DFT results

Crystal & Symmetry & Theory & Heat of formation [eV atom⁻¹] & experimental value \\
\hline
monoclinic Ga$_2$O$_3$ & - & r2SCAN+rVV10 & -2.1 & formation enthalpy -1089.1 kJ/mol (β, monoclinic) \\
PbHgRh$_3$S$_2$ & R-3m, rhombohedral & r2SCAN & -0.4 & - \\
Al$_6$C$_3$N$_2$ & R-3m, rhombohedral & r2SCAN & -0.6 & - \\
Ho$_2$O$_2$Se & P-3m1, trigonal & HSE06+D3 & -3.4 & - \\
Zn$_3$Na$_4$S$_5$ & Pnma, orthorhombic & r2SCAN & -1.2 & - \\
CuBa & Cmcm, orthorhombic & rev-vdW-DF2 & -0.1 & - \\
double perovskite ScNaCs$_2$F$_6$ & - & r2SCAN & -3.6 & - \\
scheelite-type SrMoO4 & I41/a & r2SCAN+U & -2.7 & formation enthalpy -1561.1 kJ/mol, or -2.6966 eV/atom (298 K) \\
CrCuO$_4$ & P-1, triclinic & r2SCAN+U & -1.4 & - \\
CdTl$_2$GeTe$_4$ & I-42m, tetragonal & r2SCAN & -0.3 & - \\
low-temperature monoclinic BiPO$_4$ & - & r2SCAN & -2.1 & formation enthalpy -1173 kJ/mol (monoclinic) \\
Ga$_2$MgTe$_4$ & I-4, tetragonal & r2SCAN+rVV10 & -0.6 & - \\
AgBiW2O8 & C2/m & HSE06 & -1.7 & - \\
Ti$_4$AlN$_3$ MAX phase & - & r2SCAN+rVV10 & -1.7 & - \\
Ni$_2$B & I4/mcm, tetragonal & r2SCAN+rVV10 & -0.3 & formation enthalpy -63.8 kJ/mol (tetragonal, 298 K) \\
TiMgLi$_2$O$_4$ & I-4m2, tetragonal & r2SCAN+rVV10 & -2.9 & - \\
ordered CdTe$_{0.25}$Se$_{0.75}$ & P-43m, cubic & B3LYP & -0.8 & - \\
orthorhombic PrBO$_3$ & - & r2SCAN+rVV10 & -3.3 & - \\
Pt$_6$FeTa & P4/mmm, tetragonal & r2SCAN & -0.6 & - \\
α-SrGeO$_3$ & - & r2SCANh & -2.5 & - \\
In$_3$ZnSr$_2$ & Cm, monoclinic & r2SCAN & -0.5 & - \\
Sc4SbTe3 & P63/mmc & vdW-DF3-opt2 & -1.2 & - \\
Al$_4$MnCdS$_8$ & P-4, tetragonal & r2SCAN+rVV10 & -1.2 & - \\
MnNiLiO$_4$ & Imma, orthorhombic & r2SCAN & -1.8 & - \\
TlEr$_3$S & Pnma, orthorhombic & r2SCAN & -1.1 & - \\
RuCaB & P4/nmm, tetragonal & vdW-DF3-opt2 & -0.3 & - \\
In$_2$IrSr & Cmcm, orthorhombic & r2SCAN+rVV10 & -0.5 & - \\
Ti$_2$Ba$_3$O$_7$ & I4/mmm, tetragonal & r2SCAN & -3.3 & - \\
ZnCu$_2$GeTe$_2$S$_2$ & C2, monoclinic & r2SCAN+rVV10 & -0.3 & - \\
In$_3$Pd$_3$Mg$_2$ & P6$_3$/mcm, hexagonal & r2SCAN & -0.6 & - \\
CrAlMgO$_4$ spinel & Imma, orthorhombic & r2SCAN+U & -3.0 & - \\
GaPt$_2$Mg$_4$Ge & P-4m2, tetragonal & r2SCAN & -0.5 & - \\